hexagonal Ni1 Pt2 Y3 Zn3 (space group P-62m, no. 189) by r²SCAN => Pt-site Vzz 25.1 ×10²¹ V/m², platinum electric field gradient (EFG) asymmetry parameter 0.00
orthorhombic F3 O1 Ru1 (space group P212121, no. 19) by r²SCAN => root mean square displacement (RMSD) of F along the crystallographic a axis at 298 K 0.109 Å, rms displacement u_rms of F along [010] at T = 298 K 0.107 Å, root mean square atomic displacement (F, ∥ c, 298 K) 0.109 Å
orthorhombic B1 Pd2 Pt1 (space group Pmmn, no. 59) by r²SCAN => Pt-site Vzz -4.74 ×10²¹ V/m², platinum electric field gradient (EFG) asymmetry parameter 0.31
triclinic Ag2 Ba1 S1 Se3 Sn1 (space group P1, no. 1) by r2SCAN+rVV10 => rms vibrational amplitude of silver along a single axis at T = 298 K 0.178 Å, rms vibrational amplitude of barium along a single axis at T = 298 K 0.123 Å, rms vibrational amplitude of tin along a single axis at T = 298 K 0.110 Å, rms vibrational amplitude of selenium along a single axis at T = 298 K 0.122 Å, rms vibrational amplitude of sulfur along a single axis at T = 298 K 0.123 Å
CaCrIrO6 (space group P-31c) by r²SCAN => minimum magnon velocity v_min 5.7 km s⁻¹
BaSr4Zn (space group P4/mmm) by r²SCAN => elastic constant C11 33.2 GPa
monoclinic Cl8 Hg2 Os1 (space group C2/m, no. 12), 189Os Mössbauer parameters by r2SCAN+rVV10 => signed quadrupole coupling constant (QCC) of Os 6.05 mm/s, Os-site Vzz 8.50 ×10²¹ V/m², osmium electric field gradient (EFG) asymmetry parameter 0.28
hexagonal Cr3 Ir1 Nb2 (space group P63/mmc, no. 194) by r²SCAN (remark: The state that began with all its spins parallel has lost its moments, and lies 46 meV per spin above this order in r2SCAN, which is far less than parallel spins do in the model. So its spins don't follow the model, and none of these values can be relied on) => TCW -1020 K
hexagonal antiperovskite Ba3SbN, Tm_{Ba}, under the most favorable growth conditions for the defect by r2SCAN+rVV10 with HSE06 band edges (remark: further charges may be stable) => formation energy E_f of the defect with charge +1 for a Fermi level at the top of the valence band 0.72 eV
hexagonal Al3 Co2 Pt1 Zr3 (space group P-62m, no. 189) by r2SCAN + SOC => magnetocrystalline anisotropy energy per unit volume -0.20 MJ/m³, anisotropy energy E_ani -0.094 meV per magnetic atom
wurtzstannite Cu2ZnGeS4, V_{Ge}^{×}, Ge-rich by r²SCAN (remark: ends as Cu on Ge's site beside a vacancy of Cu) => ΔEf 2.08 eV
Zr4Co3Ir (space group Pmmm) by r2SCAN + SOC => Ir orbital magnetic moment (spin quantization axis along a) 0.027 μB, μ_orb of Ir (spins ∥ b) 0.028 μB
CaY2ZrO6 (space group R3), Nb on Zr's site, in the growth that favours it most by r2SCAN with HSE06 band edges => formation energy with the Fermi level at midgap -0.65 eV
FeRhPt2 (space group P4/mmm) by r2SCAN + SOC => Rh orbital magnetic moment (spin quantization axis along c) 0.056 μB, Pt orbital magnetic moment (spin quantization axis along c) 0.057 μB, Fe orbital magnetic moment (spin quantization axis along a) 0.072 μB, Rh orbital magnetic moment (spin quantization axis along a) 0.042 μB, Pt orbital magnetic moment (spin quantization axis along a) 0.059 μB
monoclinic O4 S1 Sr1 (space group P21/c, no. 14), for T = 300 K by r²SCAN => lattice thermal conductivity 2.0 W/mK, isotopically pure lattice thermal conductivity 2.0 W/mK, phonon thermal conductivity κph in grains of size 100 nm 1.7 W/mK, lattice thermal diffusivity αL 0.94 mm²/s, anharmonic phonon linewidth as a percentage of phonon frequency (weighted by heat capacity) 2.2; vs experimental value: O4 S1 Sr1 (celestite, Pnma): thermal conductivity 1.88 W/(m K) (single crystal, 273 K, crystal orientation unknown)
triclinic Mg1 Nb4 O10 (space group P1, no. 1) by r²SCAN => rms vibrational amplitude of magnesium along a single axis at T = 0 K 0.050 Å, rms vibrational amplitude of niobium along a single axis at T = 0 K 0.032 Å, rms vibrational amplitude of oxygen along a single axis at T = 0 K 0.055 Å
Mg4CdS5 (space group P3m1) by r²SCAN => effective mass of the electron polaron 0.51 m0
orthorhombic Se5 Th2 (space group Pbcn, no. 60) by r2SCAN shifted to the HSE06 gap => α_dir(589 nm) 36 per μm
HfW2(111) (Fd-3m) on top of Sb2TeSe2(0001) (R3m) by r2SCAN+rVV10 with HSE06 band edges (remark: this method failed a lab check: a barrier's change between two metals on one substrate) => ΦBn 0.03 eV, ΦBp 0.30 eV
cubic Co1 Rh1 Ti1 Zn1 (space group F-43m, no. 216) by r²SCAN => mean spins by Hirshfeld partitioning (Co) 0.90 μB
MgVP2O7 (space group C2) by r2SCAN + SOC => magnetocrystalline anisotropy energy per unit volume 0.0089 MJ/m³, anisotropy energy E_ani 0.0067 meV per magnetic atom
Ti3Hf/amorphous SiO2 interface by r²SCAN (remark: a learned potential made the glass; the effective work function missed its lab check) => unrelaxed work of separation 3.045 J/m^2
hexagonal La2 Rh1 Sr1 (space group P63/mmc, no. 194) by r²SCAN => degree of spin polarisation at the Fermi energy 16 %
monoclinic Fe1 Mg1 O12 P4 (space group C2/c, no. 15), for T = 600 K by r2SCAN+U => intragranular κ_lat along the a axis (grain size 100 nm) 1.4 W/mK, lattice thermal conductivity along the b axis within a single 100 nm grain 1.7 W/mK
CrRh4CuIn2 (space group P4/mmm) by r2SCAN + SOC => Cr orbital magnetic moment (spin quantization axis along a) 0.006 μB, μ_orb of Cr (spins ∥ b) 0.007 μB, μ_orb of Rh (spins ∥ b) 0.016 μB
monoclinic Os1 Sb1 Te1 (space group P21/c, no. 14) by r²SCAN => Os-site Vzz -13.5 ×10²¹ V/m², osmium electric field gradient (EFG) asymmetry parameter 0.47, magnitude of e²qQ/h at the Os site 281 MHz, highest Os NQR frequency 146 MHz
rhombohedral Ir1 Na2 O6 Te1 (space group R3, no. 146) by r²SCAN => calculated band gap with SOC 0.57 eV
monoclinic Co1 In1 S3 Ta1 (space group P21/m, no. 11) by r2SCAN + SOC => μ_orb of Ta (spins ∥ b) -0.028 μB, orbital magnetic moment of cobalt with spins along [1 0 −0.40] 0.048 μB, orbital magnetic moment of tantalum with spins along [1 0 −0.40] -0.023 μB
monoclinic LiOH·H2O (space group C2/m, no. 12), for T = 300 K by r2SCAN+rVV10 => intragranular κ_lat along the a axis (grain size 100 nm) 5.2 W/mK, lattice thermal conductivity along the b axis within a single 100 nm grain 5.8 W/mK, grain-interior phonon thermal conductivity parallel to c at 100 nm grain size 5.5 W/mK
hexagonal Au2 La1 Pd3 (space group P6/mmm, no. 191), 197Au Mössbauer parameters by r²SCAN => Mössbauer quadrupole splitting of gold -3.22 mm/s, Au-site Vzz -30.3 ×10²¹ V/m², gold electric field gradient (EFG) asymmetry parameter 0.00
HgMnI2 (space group R-3m) by r2SCAN+U+rVV10 => Hg-site Vzz -0.73 ×10²¹ V/m², mercury electric field gradient (EFG) asymmetry parameter 0.00, magnitude of e²qQ/h at the Hg site 6.80 MHz, highest Hg NQR frequency 3.40 MHz
tetragonal Ir1 Mn1 Zr2 (space group P4/mmm, no. 123) by r2SCAN + SOC => Zr orbital magnetic moment (spin quantization axis along c) -0.014 μB, Mn orbital magnetic moment (spin quantization axis along c) 0.007 μB, Mn orbital magnetic moment (spin quantization axis along a) 0.003 μB